Relaxed structures from a DFT study of Ge on La's site next to Si on La's site in La2O3 (P-3m1)

They can include metastable forms, forms that only their symmetry keeps from distorting, and reference structures, such as a clean host or a free molecule. Many lattices were held, and may come from another functional. Learned potentials proposed many of the starting structures, and made any amorphous part.

A supercell with the defect (1 Ge, 46 La, 72 O and 1 Si atoms), relaxed in r2SCAN:
120
Lattice="0 13.6321 0 11.8057 -6.816 0 0 -6.816 -12.254" pbc="T T T"
O 5.849 -3.491 -12.25
O 1.884 -2.987 -12.174
O 3.926 -0.03 -12.247
O 4.262 -7.053 -12.122
La 9.808 -1.117 -10.758
La 7.886 2.239 -10.752
La 0.007 2.306 -10.756
La 5.935 -7.996 -10.69
La 9.886 -7.91 -10.714
La 3.927 -4.614 -10.725
La 7.855 -4.56 -10.734
La 0.043 -4.485 -10.749
La 5.891 -1.151 -10.716
La 1.966 -1.091 -10.692
La 3.965 2.274 -10.726
La 2.036 5.678 -10.72
O 7.987 -9.134 -10.119
O 9.846 -5.646 -10.095
O 3.947 -2.342 -10.092
O 7.869 -2.299 -10.099
O 11.799 -2.234 -10.146
O 5.908 1.139 -10.095
O 1.98 1.242 -10.091
O 9.887 1.165 -10.122
O 11.782 -9.085 -10.007
O 1.954 -5.671 -10.032
O 5.917 -5.676 -10.041
O 3.937 4.487 -10.003
O 5.914 -7.959 -8.269
O 3.951 -4.666 -8.251
O 0.006 -4.536 -8.259
O 7.862 -4.548 -8.26
O 1.952 -1.076 -8.275
O 5.933 -1.135 -8.334
O 9.75 -1.064 -8.298
O 7.889 2.214 -8.342
O -0.001 2.269 -8.347
O 2.005 5.693 -8.322
O 9.918 -7.868 -8.23
O 3.959 2.242 -8.214
La 11.78 -2.248 -7.661
La 5.932 -5.728 -7.61
La 9.863 -5.61 -7.61
La 0.044 -2.263 -7.596
La 3.926 -2.312 -7.638
La 7.861 -2.277 -7.631
La 5.907 1.121 -7.581
La 1.978 1.192 -7.577
La 9.845 1.176 -7.645
La 3.939 4.509 -7.565
La 7.923 4.525 -7.634
La 1.952 7.931 -7.611
O 9.818 -3.356 -6.186
O 4.004 -0.446 -6.179
O 1.624 3.623 -6.234
O 6.256 3.553 -6.214
O 7.883 -6.827 -6.063
O 1.999 -3.418 -6.148
O 9.825 3.423 -6.125
O 0.015 6.746 -6.083
O 5.856 -3.367 -6.036
O 0.185 0.146 -6.011
O 7.668 0.084 -6.004
O 3.927 6.565 -5.992
La 5.82 -1.125 -4.65
La 1.954 5.59 -4.664
La 9.838 -7.928 -4.614
La 7.864 -4.556 -4.603
La 3.923 -4.526 -4.572
La 9.847 -1.156 -4.583
La 2.074 -0.972 -4.608
La 0.203 2.268 -4.592
La 7.757 2.292 -4.63
La 11.802 2.291 -4.613
La 5.881 5.559 -4.622
O 2.601 1.491 -4.387
O 3.943 3.889 -4.059
O 9.908 -5.616 -3.97
O 7.869 -2.278 -3.963
O 0.067 -2.227 -3.983
O 9.804 1.152 -3.988
O 5.35 1.453 -4.034
O 1.959 7.936 -3.989
O 5.885 7.897 -3.967
O 7.888 4.543 -3.907
O 11.779 -2.351 -3.849
O 3.84 -2.266 -3.816
Si 3.91 2.25 -3.755
O 5.927 -1.074 -2.256
O 2.059 5.661 -2.284
O 7.85 -4.557 -2.163
O 9.84 -1.127 -2.154
O 0.303 1.939 -2.15
O 7.757 2.204 -2.216
O 11.802 2.272 -2.181
O 5.793 5.598 -2.196
O 9.806 5.675 -2.224
O 1.828 -0.718 -2.145
O 3.826 2.21 -2.097
O 3.933 9.081 -2.141
La 9.853 -5.686 -1.551
La 11.787 4.566 -1.55
La 1.967 7.921 -1.551
La 7.86 -2.259 -1.537
La 9.794 1.145 -1.546
La 0.056 4.516 -1.46
La 7.845 4.512 -1.518
La 5.879 7.9 -1.536
La 3.936 -2.216 -1.444
La 5.833 1.091 -1.388
La 3.854 4.49 -1.365
Ge 1.467 0.842 -1.119
O 10.009 -3.472 -0.116
O 9.786 3.415 -0.087
O 11.656 6.743 -0.12
O 1.989 10.379 -0.083
O 5.879 -3.357 -0.024
O 7.865 0.02 -0.001
O 0.042 6.779 -0.024
O 7.863 6.777 -0.024
